DFT results

Task: estimate the HSE06-D3(BJ)//r²SCAN+rVV10 result for the etch step (*Si)2(*SiCl)SiCl + HCl(g) → (*Si)(*SiCl)SiCl2 + *SiH (HCl breaking the Si-Si back bond) on Si(100)-(2×1):Cl with one Cl on each dimer atom (1.18 nm² supercell) (remark: r2SCAN+rVV10 missed its lab check on barriers).
Answer: activation energy from the adsorbed state 1.71 eV, apparent activation barrier relative to the separated reactants 1.54 eV, transition-state energy relative to the final state, E<sub>TS</sub> − E<sub>FS</sub> 1.34 eV and overall energy barrier (largest energy rise from any state to any later state) 1.71 eV